At the PET-OMat-S+D3(BJ) (machine-learned potential) level, ScSiTe3 (space group P-31m) shows an arithmetic mean of the Voigt and Reuss shear moduli of 19.70 GPa, an E_Hill of 48.07 GPa, an elastic stiffness constant C11 of 75.32 GPa, an elastic stiffness constant C12 of 16.11 GPa, an elastic stiffness constant C13 of 14.15 GPa and an elastic stiffness constant C33 of 34.99 GPa.
According to PET-MAD-S 1.6 (machine-learned potential), Sr4Ca3Au2 (space group C2/m) has an arithmetic mean of the Voigt and Reuss shear moduli of 8.41 GPa, an E_Hill of 22.08 GPa, a Poisson's ratio (Voigt–Reuss–Hill average) of 0.312, a longitudinal sound velocity vl (polycrystalline) of 2.783 km s⁻¹, an isotropic aggregate VS of 1.455 km s⁻¹ and an elastic-constant Debye temperature TD of 141.5 K.
According to EAM (force field), Au5Ag6Cu (space group Immm) has an arithmetic mean of the Voigt and Reuss shear moduli of 36.36 GPa, an E_Hill of 100.3 GPa, a Poisson's ratio (Voigt–Reuss–Hill average) of 0.379, a longitudinal sound velocity vl (polycrystalline) of 3.617 km s⁻¹, an isotropic aggregate VS of 1.595 km s⁻¹ and an elastic-constant Debye temperature TD of 210.9 K.
According to LDA, Cs2AlH4F (space group P4/mmm) has an arithmetic mean of the Voigt and Reuss shear moduli of 18.82 GPa, an E_Hill of 46.37 GPa, an elastic stiffness constant C11 of 54.09 GPa, an elastic stiffness constant C12 of 1.39 GPa, an elastic stiffness constant C13 of 20.38 GPa and an elastic stiffness constant C33 of 84.02 GPa.
According to EAM (force field), Ti2Al3 (space group P4/m) has an arithmetic mean of the Voigt and Reuss shear moduli of 63.00 GPa, an E_Hill of 163.4 GPa, an elastic stiffness constant C11 of 205.0 GPa, an elastic stiffness constant C12 of 92.04 GPa, an elastic stiffness constant C13 of 105.6 GPa and an elastic stiffness constant C33 of 188.2 GPa.
At the PET-OMat-S (machine-learned potential) level, Pd8AuIn2 (space group Immm) shows an arithmetic mean of the Voigt and Reuss shear moduli of 25.44 GPa, an E_Hill of 71.10 GPa, a Poisson's ratio (Voigt–Reuss–Hill average) of 0.398, a longitudinal sound velocity vl (polycrystalline) of 3.639 km s⁻¹, an isotropic aggregate VS of 1.500 km s⁻¹ and an elastic-constant Debye temperature TD of 196.3 K.
At the MACE-MPA-0 (machine-learned potential) level, Co3Cu2NiAl6 (space group Pm) shows an arithmetic mean of the Voigt and Reuss shear moduli of 72.44 GPa, an E_Hill of 189.5 GPa, a largest normal-mode wavenumber at the simulation cell's Brillouin-zone center of 351.1 cm^-1, an E_mix (ref. Co5NiAl6 and Cu5NiAl6, both P2/m) of -13.19 meV atom⁻¹, a Poisson's ratio (Voigt–Reuss–Hill average) of 0.308 and a longitudinal sound velocity vl (polycrystalline) of 6.598 km s⁻¹.
At the PET-MAD-S 1.6 (machine-learned potential) level, Ga2SeSTe (space group Cc) shows an arithmetic mean of the Voigt and Reuss shear moduli of 20.55 GPa, an E_Hill of 50.05 GPa, a largest normal-mode wavenumber at the simulation cell's Brillouin-zone center of 348.9 cm^-1, an E_mix (ref. Ga2Se2Te and Ga2S2Te, both I41md) of 0.842 meV atom⁻¹, a Poisson's ratio (Voigt–Reuss–Hill average) of 0.218 and a longitudinal sound velocity vl (polycrystalline) of 3.527 km s⁻¹.
At the PET-OMat-S (machine-learned potential) level, ZnIn2Se4 (space group P-42m) shows an arithmetic mean of the Voigt and Reuss shear moduli of 18.17 GPa, an E_Hill of 46.28 GPa, an elastic stiffness constant C11 of 48.76 GPa, an elastic stiffness constant C12 of 26.43 GPa, an elastic stiffness constant C13 of 27.32 GPa and an elastic stiffness constant C33 of 47.07 GPa.
At the PET-OMat-S (machine-learned potential) level, Co2Ni3 (space group I4/mmm) shows an arithmetic mean of the Voigt and Reuss shear moduli of 96.93 GPa, an E_Hill of 249.1 GPa, a Poisson's ratio (Voigt–Reuss–Hill average) of 0.285, a longitudinal sound velocity vl (polycrystalline) of 5.970 km s⁻¹, an isotropic aggregate VS of 3.274 km s⁻¹ and an elastic-constant Debye temperature TD of 491.7 K. When Co0.4Ni0.6 (alloy, Fm-3m) is measured, the Young's modulus is 199.07 GPa (film, electrodeposited).
At the PET-OMAD-S (machine-learned potential) level, ScZrPtPd (space group F-43m) shows an arithmetic mean of the Voigt and Reuss shear moduli of 25.62 GPa, an E_Hill of 72.55 GPa, an elastic stiffness constant C11 of 166.8 GPa, an elastic stiffness constant C12 of 132.1 GPa, an elastic stiffness constant C44 of 33.25 GPa and a Poisson's ratio (Voigt–Reuss–Hill average) of 0.416.
According to LDA, Sn2Ge3Te5 (space group R3m) has an arithmetic mean of the Voigt and Reuss shear moduli of 30.35 GPa, an E_Hill of 73.84 GPa, an elastic stiffness constant C11 of 99.33 GPa and an elastic stiffness constant C12 of 19.56 GPa.